First-principles data

[r²SCAN] D0a NbPt₃, +1% equibiaxial strain in (001): distance from Pt to its farthest first-shell neighbor = 2.840 Å, relative change in the (001) interplanar spacing = -0.862 %
[rVV10] Sr₂Pd₂Ag [Immm, no. 71]: DOS near E_F (about ±0.2 eV) = 0.336 states/eV per atom
[TASK] C₁₄H₈N₂ [P2₁, no. 4], pressurized to 1.5 GPa (remark: doubtful: this method may have relaxed the cell to another structure than the given one): calculated energy gap = 2.9 eV
[TPSS] RbLiMoO4 [P63]: heat of formation = -2.1 eV per atom
[r²SCAN+D3(BJ)] monoclinic carbon tetrabromide, pressurized to 6 GPa: hole effective mass (harmonic mean over directions) = 2.880 m₀
[LDA] Ba₂SbGeAs [P2₁/m, no. 11], same cell size and shape as Ba₂SbSnAs (remark: doubtful): DOS near E_F (about ±0.2 eV) = 0.131 states/eV per atom
[HSE06+D3] CF5NS2 [P-1]: distance from C to its farthest first-shell neighbor = 1.215 Å
[r²SCAN+rVV10] Al₂Ga₅N₄As₃ [Imm2, no. 44]: average volume per atom = 15 Å3/atom
[PBEsol+SOC] NbFe4Rh [F-43m], spins parallel: magnetic moment = 1.0 Bohr magnetons per atom
[r²SCAN] Zr₄CrN₅ [R-3m, no. 166], +3.6% uniaxial strain parallel to [0001]: magnetic moment = 0.2 Bohr magnetons per atom
[HSE06] PtNi₇ [P-6m2, no. 187], +1% uniaxial strain parallel to [11-20] (remark: doubtful: the cell isn't fully relaxed): average volume per atom = 12 Å3/atom
[SevenNet-l3i5 (machine-learned potential)] copper(II) hexafluorozirconate [P-3, no. 147]: largest normal-mode wavenumber at the simulation cell's Brillouin-zone center = 653.4 1/cm, energy difference ΔE with respect to the R-3 ordered configuration = 84.70 meV atom⁻¹
[r²SCAN] Mg₃CdAg₂ [P4/mmm, no. 123]: average volume per atom = 19 Å3/atom
[PET-OMat-S (machine-learned potential)] HfTi₅Ge₄ [P4/m, no. 83]: C44 = 98.15 GPa, ν_H = 0.224, aggregate compressional wave velocity V_P = 5.829 km s⁻¹, transverse sound velocity v_t of the polycrystalline aggregate = 3.477 km s⁻¹, Debye temperature (elastic) = 448.4 K
[GLLB-SC] Hg₂Cd₆S₇Se [P3m1, no. 156]: hole effective mass (harmonic mean over directions) = 0.401 m₀
[PET-MAD-S 1.6 (machine-learned potential)] IrCuCdGa [I-4m2]: lowest zone-center optical phonon frequency (negative if imaginary) = 101.6 1/cm